DFT results

Crystal & System & Method & Remark & Result \\
\hline
HfO2 (amorphous, 6.7 surface OH per nm²) & P atom (bonded to 3 H, and to Hf of the surface) of intact adsorbed PH3, areal coverage of 0.84 per square nanometer & r²SCAN+rVV10 & one small patch, and a learned potential made the glass & minimum P–H bond length 1.41 Å; maximum bond distance r_max(P–H) 1.42 Å; r(P_ads–Hf_surf) 2.98 Å; vertical position with respect to the top non-H surface atom prior to adsorption -1.1 Å \\
dehydrated amorphous SiO2 with strained, exposed Si sites and 1.4 free OH/nm² & P atom (bonded to 3 H, and to Si of the surface) of intact adsorbed PH3, areal coverage of 0.69 per square nanometer & r²SCAN+rVV10 & one small patch, and a learned potential made the glass; the surface is metastable, as it has a lower form & minimum P–H bond length 1.40 Å; maximum bond distance r_max(P–H) 1.41 Å; r(P_ads–Si_surf) 2.36 Å; vertical position with respect to the top non-H surface atom prior to adsorption 0.6 Å \\